DFT results

Within MACE-MPA-0 (machine-learned potential), Sr<sub>2</sub>AuCu (R3m) is found to have a c<sub>44</sub> of 7.33 GPa, a polycrystalline Poisson's ratio ν (Hill average) of 0.293, a polycrystalline longitudinal sound velocity of 2.561 km/s, a polycrystalline shear wave velocity of 1.387 km/s and a Debye temperature from elastic constants of 141.6 K.

Within optB88-vdW, Cs2MoOF5 (I4mm) is found to have a formation enthalpy of -3.00 eV per atom.

HfTa<sub>2</sub>W<sub>3</sub> (Amm2) was studied in TM, where its calculated electronic band gap equals 0.00 eV.

NaO (P-62m) was studied in HSE12, where its calculated electronic band gap equals 4.54 eV.

Within DFT (r2SCAN), cubic Cs<sub>2</sub>HfBr<sub>6</sub> (initial space group I4/m) (remark: without LO-TO splitting) is found to have a highest phonon wavenumber at q = 0 (without LO–TO splitting) of 200 cm-1.

TaMo<sub>5</sub> (C2/m) was studied in DFT (r2SCAN), where its avg. NN distance at the Ta site (8 neighbors) equals 2.761 Å.

Ru<sub>2</sub>Co<sub>3</sub>Ag (P4/mmm) was studied in r2SCAN+SOC, where its net magnetic moment μ equals 1.06 μ_B/atom.

Within SG4, BaPt (P6<sub>3</sub>/mmc) (remark: without LO-TO splitting) is found to have a highest phonon wavenumber at q = 0 (without LO–TO splitting) of 158 cm-1.